Simulation summary

formula, symmetry, case, functional, result
Ba₂Ni₅Sn₄, #12, tin-119 Mössbauer spectra, r2SCAN, average Mössbauer isomer shift (IS) referenced to CaSnO₃ or SnO₂ 1.88 mm/s
NiCl₂·4H₂O, #14, -, r²SCAN+U+rVV10, largest local spin moment inside an integration sphere 1.71 μ_B; total energy of the lowest non-AM ordering minus that of the lowest AM ordering -0.6 meV per magnetic atom
Ni2Ru2Ir5, P-1, -, r2SCAN, Drude plasma energy ħΩ_p 4.62 eV; RMS Fermi velocity 3.21 ×10⁵ m/s; figure of merit ρ_0λ 8.01 ×10⁻¹⁶ Ω m²; lowest plasma frequency ω_p 4.32 eV; maximum Drude plasma frequency 4.80 eV; ρλ product along the best axis 7.41 ×10⁻¹⁶ Ω m²
AgS₃SnY, #62, -, r2SCAN, electron effective mass along [010] 0.29 mₑ; electron effective mass along a 0.58 mₑ; m_e* along c 4.8 mₑ
tetragonal BaTiO3, P4mm, -, r2SCAN, electron DOS effective mass 1.3 mₑ; conduction band effective density of states N_c at room temperature 3.8e+19 cm^-3; energy separation between the two lowest conduction bands 0.39 eV; effective mass of a hole (m*_h) 1.6 mₑ; hole density-of-states effective mass 3.3 mₑ; valence-band effective DOS at room temperature 1.5e+20 cm^-3
AsPdPt₃, #63, -, r2SCAN, volume-normalized absorption cross section of a small nanosphere in water (400–700 nm) 18 μm²/μm³; volume-normalized absorption cross section of a small nanosphere in water (700–1350 nm) 4.6 μm²/μm³
InMg₅Pt₄, #123, -, r2SCAN, CIE L* 87; CIELAB a* 0.00; b* (CIELAB color) 5; colour coordinate C* (CIELAB) 5
CoPPd₅, #123, -, r2SCAN, logarithmic volume derivative of the magnetic moment -0.02; bulk modulus (K) 179 GPa